CH3NC(CH2)NCH3 adsorbed on Si-terminated CoSi2(111)
functional: r²SCAN+rVV10//rev-vdW-DF2
remark: the same calculation in rev-vdW-DF2 missed its lab check
ΔE_form with CH4, NH3 and H2 gases as the energy reference: 4.01 eV

RuAl (Pm-3m), step along [1-10] on the (110) surface, unreconstructed, one layer high, from the vicinal (5 5 -1) surface with terraces 14.9 Å wide, second lowest-energy edge termination in PBEsol at midway chemical potentials, whose least coordinated atom is Ru with 7 neighbours, with 0.5 fewer Al atoms per period than the crystal and its terraces would have, mean over the Ru atoms with 10 neighbours within 3.09 Å
functional: PBEsol
outward relaxation perpendicular to the vicinal surface relative to the bulk-terminated position: -0.04 angstrom
average bond length change relative to bulk: -0.8 %
occupied d-band center relative to the Fermi level: -1.89 eV

CH3NCCH2 on a ScSi(010) surface terminated by both Sc and Si atoms (indexed with c < a < b)
functional: detailed balance with unit sticking on RPBE//rev-vdW-DF2
remark: the same calculation in rev-vdW-DF2 missed its lab check on binding energies
base-10 logarithm of the desorption rate constant in s⁻¹ at 200 °C: 1.7
base-10 logarithm of the desorption rate constant in s⁻¹ at 300 °C: 4.6
base-10 logarithm of the desorption rate constant in s⁻¹ at 400 °C: 6.6

methylated amorphous SiO2 (a model of SiOCH), with 2.8 Si-CH3 and 1.4 OH per nm², carrying the product of O-H* + RuCpEt(CO)2 → O-RuEt(CO)2* + CpH, reaction RuEt(CO)2* + H2 → RuH(CO)2* + C2H6, 1.45 nm² cell, gas at 10 Pa
functional: transition-state theory on HSE06-D3(BJ)//r²SCAN+rVV10
remark: not checked against measurements; one patch of a glass that a learned potential made; the slab may have a lower form
log10(k_rev/s⁻¹) at 250 °C: 2.5
log10 of the reaction probability per surface collision at 250 °C: -3.9